Computed values

## KInW2O8 (space group P-3m1, no. 164)
r2SCAN meta-GGA results
net magnetic moment μ: 0.0 μ_B/atom

## Hf2TiIr3Bi2Sb (space group I-4m2)
r2SCAN meta-GGA results
net magnetic moment μ: 0.0 μ_B/atom

## InN (space group Pm-3n)
r2SCAN meta-GGA results
net magnetic moment μ: 0.0 μ_B/atom

## Na2N (space group Cmm2, no. 35)
rev-vdW-DF2 results
net magnetic moment μ: 0.0 μ_B/atom

## W2Tc5Ge2 (space group Cmcm, no. 63)
r2SCAN meta-GGA results
net magnetic moment μ: 0.0 μ_B/atom

## W2MoB3 (space group Cmcm, no. 63)
r²SCAN+D4 results
net magnetic moment μ: 0.0 μ_B/atom

## AgS (space group F-43m)
r2SCAN meta-GGA results
net magnetic moment μ: 0.0 μ_B/atom

## Hf4O (space group P-3m1, no. 164)
DFT (PBEsol) results
net magnetic moment μ: 0.0 μ_B/atom